First-principles data

formula; space group; theory; shear elastic modulus [GPa]; modulus of elasticity in tension [GPa]; transverse contraction ratio; mass per unit volume [g/cm3]; bulk modulus [GPa]; universal elastic anisotropy (A_U); measured
tetragonal Ti₂NbFe; P4/mmm, no. 123; r²SCAN; 53.8; 143; 0.33; 6.60; 137; 0.81; -
tetragonal Ag₅Zn₃; P4/mmm, no. 123; r²SCAN; 21.4; 60.2; 0.40; 9.55; 104; 19; -
triclinic YFe₂B₂; P1̄, no. 2; r²SCAN; 75.4; 187; 0.24; 5.93; 117; 0.96; -
tetragonal CeSi₂; I4₁/amd, no. 141; r²SCAN; 37.7; 97.8; 0.30; 5.34; 77.0; 0.50; density 5.4 g/cm³ (X-ray)